| crystal | symmetry | method | bulk modulus B0 [GPa] |
|---|---|---|---|
| TiZr2Zn3 | P4/mmm | HSE06 | 114 |
| Ca3BiBrCl2 | P4/mmm | vdW-DF2 | 31 |
| Sc3Ag2Ir | P-3m1 | PBEsol | 118 |
| Ca6Se3Te2S | C2/m | MACE-MPA-0 (machine-learned potential) | 43 |
| KCa2Cd2As3 | R-3m | SevenNet-l3i5 (machine-learned potential) | 27 |
| ordered CdBe2S2.5Se0.5 | R3m | PBEsol | 76 |
| HfRuSn | F-43m | HSE06 | 146 |
| Pt4Se3S | I-42m | PET-MAD-S 1.6 (machine-learned potential) | 112 |